Calculated properties

We ran HSEsol on the (0 1 0) surface plane of Y$_{2}$CrMnO$_{6}$ (P2$_{1}$/c) (d$_{slab}$ = 8.5 Å) (remark: not the ground state) and found that its E$_{vac}$ − E$_{VBM}$ is 5.89 eV.

We ran PET-OMAD-S (machine-learned potential) on Na2CdSiSeS3 (Cm) and found that its isotropic aggregate V$_{S}$ is 2.086 km s⁻¹ and its Debye temperature from elastic constants is 251.2 K.

We ran r2SCAN on an iridium substitutional on ruthenium (IrRu) in Ca$_{2}$La$_{2}$Ru (P2/m) (sublattice concentration 1/6) and found that its electronic DOS in a window of about ±0.4 eV centered on the Fermi energy is 0.902 states/eV per atom.

We ran PBEsol on Sc$_{5}$SiS$_{4}$ (I4/m) and found that its volume per atom is 17.6 Å^3/atom.

When Ru substituting for Al in B2 RhAl (Pm-3m) (12.5% Ru) is calculated with HSE06 (remark: doubtful), the net spin magnetic moment per cell is 4.168 μ_B.

When the (1 0 0) surface plane of Mn$_{2}$Ge (I4/mmm) (d$_{slab}$ = 8.8 Å) is calculated with r2SCAN (remark: doubtful: the result may have an error that comes from the set-up or the analysis), the max. atomic spin moment m$_{s}$ is 4.108 μ_B.

When Mn$_{5}$BeTe$_{6}$ (Cm) is calculated with r2SCAN (remark: not the ground state), the bulk modulus B$_{0}$ is 44 GPa.

When Al substituting for Bi in skippenite (Bi2Se2Te) (R-3m) (1 in 14) is calculated with r2SCAN+rVV10, the energy of substitution is -0.63 eV.

When an arsenic substitutional on antimony (AsSb) in LaYSbBi (R3m) (sublattice concentration 1/7) is calculated with WC (remark: doubtful: it includes the strain energy of another functional's geometry), the energy of substitution is -0.56 eV.

We ran evGW0@r2SCAN on a silicon substitutional on phosphorus (SiP) in FePS (P2$_{1}$/c) (with 12.5% silicon) and found that its calculated widest DOS gap near the Fermi level E$_{F}$ is 0.492 eV and its calculated energy of the lowest unoccupied state relative to the highest occupied state is 0.492 eV. Experiment gives undoped FePS (arsenopyrite type, P21/c) a band gap of 0.25 eV (ceramic, thermal gap, from data above 500 K, resistivity versus temperature).

When In2Ga4Te3SSe2 (Cm) is calculated with optB88-vdW (remark: doubtful: it includes the strain energy of another functional's geometry), the energy of mixing ΔE$_{mix}$ (reference states: InGa$_{2}$Te$_{2}$Se and InGa$_{2}$S$_{2}$Se, both in space group Cm) is 13.93 meV atom⁻¹.

We ran PBEsol on Cs$_{3}$F$_{2}$Cl (P-3m1) and found that its electron band mass is 0.40 m₀.